1. gaseous Zn(OEt), name: ethoxozinc: binary-encounter-Bethe (BEB) theory on G0W0 levels//ωB97X-D3(BJ) (remark: not checked against measurements) energy of the electron-impact ionisation cross-section maximum 83 eV
2. reaction CF* → C* + F* on Ru(0001) precovered with 3.9 CN per nm², surface cell area 1.02 nm²: r²SCAN+rVV10//rev-vdW-DF2 (remark: not checked against measurements) energy change of the surface reaction, each species adsorbed on its own 0.02 eV